{"formula": "In7Mo", "sg": "Im-3m", "xc": "GGA-PBE", "remark": "not the ground state", "calculated density [g/cm3]": 7.683, "average distance from each atom to its closest neighbor [Å]": 3.161, "a-axis length [Å]": 7.299, "average bond length from Mo to its 8 closest atoms [Å]": 3.161, "average bond length from In to its 8 closest atoms [Å]": 3.161}
{"formula": "tetragonal Cl6PbRb2Sn", "sg": "P4/m, No. 83", "xc": "GGA-PBEsol", "calculated density [g/cm3]": 3.629, "average distance from each atom to its closest neighbor [Å]": 2.907, "a-axis length [Å]": 7.608, "lattice parameter c [Å]": 5.609, "average bond length from Rb to its 8 closest atoms [Å]": 3.589}